{"formula": "Ni2Al2Si", "sg": "P-3m1", "xc": "r2SCAN", "net magnetization [μB per atom]": 0.00}
{"formula": "CdSnGeO₅", "sg": "C2/c", "xc": "HSE06", "computed energy band gap [eV]": 3.49}
{"formula": "TiRe₂₄Ga₄", "sg": "I4̄3m", "xc": "r2SCAN", "atomic volume [Å³/atom]": 15.1}
{"formula": "Cs₂RbPd₃In₅", "sg": "P6̄m2", "xc": "r²SCAN+rVV10", "E_f [eV/atom]": -0.35}
{"formula": "Ti₄Ta₂Sn₃C₄", "sg": "P6̄m2", "case": "(0001) face", "xc": "LDA", "surface energy [J/m2]": 0.78}
{"formula": "Cs₄PtSn₉", "sg": "P4/nmm", "xc": "r²SCAN+rVV10", "atomic volume [Å³/atom]": 43.5}
{"formula": "CuHf₃V₈O₂₄", "sg": "P1̄", "xc": "HSE06", "atomic volume [Å³/atom]": 13.5}
{"formula": "ScTi₂VO₆", "sg": "R3", "case": "neutral vacancy on the O sublattice, oxygen chemical potential at its upper limit", "xc": "r2SCAN", "energy of formation [eV]": 6.33}
{"formula": "KTa₂W₄N₈", "sg": "Pmm2", "xc": "r2SCAN", "net magnetization [μB per atom]": 0.00}
{"formula": "BiAsO₃", "sg": "P2₁/m", "xc": "r²SCAN+rVV10", "net magnetization [μB per atom]": 0.00}
{"formula": "α-VTeO₄", "xc": "r²SCAN+D4", "remark": "the magnetic order is undecided", "net magnetization [μB per atom]": 0.17}
{"formula": "Cu2Cd3Ge2S8", "sg": "P-4", "case": "(101) surface", "xc": "r2SCAN", "surface energy [J/m2]": 0.42}
{"formula": "NiGeO₃", "sg": "R3̄", "case": "(0001) face", "xc": "r²SCAN+U", "surface energy [J/m2]": 1.05}
{"formula": "BaCu₂Ga", "sg": "R3̄m", "case": "(0001) face", "xc": "PBEsol", "surface energy [J/m2]": 0.76}
{"formula": "Ga₂₃Si₂As₁₂P₁₁", "sg": "P3m1", "xc": "a fit to the RPA's screening (on r²SCAN's bands)", "inverse screening length [Å⁻¹]": 1.21}
{"formula": "CuMg₂O₃", "sg": "Immm", "xc": "r²SCAN+U+rVV10", "density ρ [g cm⁻³]": 4.78, "energy relative to competing phases [meV per atom]": 63}